## Sn in Si(001) under I at Δμ = −0.12 eV
LDA results
excess surface free energy per unit area: 0.267 J/m^2
average surface stress: -0.0825 N/m
distance in Δμ to the closest phase boundary: 1 eV
ΔE_seg: -0.461 eV

## Ge in Si(001) at −1.5% strain under As at Δμ = −0.13 eV
LDA results
excess surface free energy per unit area: 0.501 J/m^2
potential at the clearing threshold: -0.950 eV
average surface stress: 1.88 N/m
distance in Δμ to the closest phase boundary: 0.82 eV
ΔE_seg: -0.00457 eV

## TaMoO₂(PO₄)₂ [P4/n]
r2SCAN, for its lowest face results
surface formation energy per unit area: 0.26 J/m^2
surface ionization energy: 6.37 eV

## Bi in the Ge(001) surface at a strain of −2% and Sb chemical potential Δμ = −0.42 eV
r²SCAN results
excess surface free energy per unit area: 0.667 J/m^2
potential at the clearing threshold: -0.800 eV
distance in Δμ to the closest phase boundary: 0.38 eV
ΔE_seg: -2.12 eV

## GdNiBC [P4/nmm]
r2SCAN, for its lowest face results
surface formation energy per unit area: 1.37 J/m^2
WF: 2.75 eV

## Er₂Ni₂I [P6₃/mmc]
r2SCAN, for its lowest face results
surface formation energy per unit area: 0.32 J/m^2
WF: 3.59 eV

## Ta4Nb2Hg3C3 [P-3m1]
r2SCAN, for its lowest face results
surface formation energy per unit area: 0.34 J/m^2
WF: 4.57 eV